DFT results

| Formula | Space group | Theory | Remark | Calculated bandgap [eV] | measured |
|---|---|---|---|---|---|
| C12H8MnN10 | P-1 | HSE06 | - | 3.07 | - |
| rubidium rhodium selenide Rb2RhSe2 | Immm | r²SCAN+rVV10 | - | 0.30 | - |
| K2CrSb2S6 | C2/m | HSE06 | - | 0.00 | - |
| C12H16BrFN2Pd | P-1 | HSE06 | - | 4.42 | - |
| copper palladium rhodium selenide CuPdRhSe4 | Imma | HSE06 | - | 0.00 | - |
| RbGa(SeO4)2 | P-3 | r2SCAN | - | 4.02 | - |
| zinc indium sulfide Zn5In2S8 | I-4m2 | HSE06 | - | 2.63 | Zn5In2S8 (hexagonal): band gap 2.84 eV |
| potassium silver manganese bromide KAgMnBr6 | P312 | HSE06 | - | 0.56 | - |
| IOF3 | P212121 | HSE06 | - | 4.85 | - |
| cesium palladium carbide Cs2PdC2 | P-3m1 | HSE06 | - | 2.59 | - |
| lithium manganese tungsten oxide Li2MnWO6 | R3 | HSE06 | - | 2.71 | - |
| magnesium chromium vanadium oxide Mg14CrVO16 | Pmmm | HSE06 | - | 2.44 | - |
| rubidium vanadyl phosphate (RbVO(PO4)) | P212121 | HSE06 | - | 4.38 | - |
| strontium magnesium osmium oxide SrMgOsO6 | P312 | HSE06 | - | 2.37 | - |
| Dy2W3O12 | C2/c | HSE06 | 4f levels left out | 5.25 | - |
| yttrium bismuth palladium selenide YBiPdSe3 | Cmcm | HSE06 | - | 0.06 | - |